Calculated properties

Calculations on V2CuPtPd12 (I4/mmm) with GGA-PBEsol yield a volume of 14.1 Å³/atom.

With rVV10, we obtain for an atomically thin sheet of ScInS3 (P21/m) (1 layer) an electron affinity of 4.88 eV.

With LDA, we obtain for InGa2Al2N5 (I4mm) a calculated smallest direct gap of 1.731 eV.

Calculations on a neutral Co-on-Ag antisite defect (Co_Ag) in CoAgCu6 (P4/mmm) (32-atom cell) with GGA-PBEsol yield a density of states within about 0.4 eV of the Fermi level of 0.830 states/eV per atom, a spin polarisation near the Fermi level of -60.74 %, a net spin moment of the cell of 5.959 μB and a largest spin moment on one atom of 1.345 μB.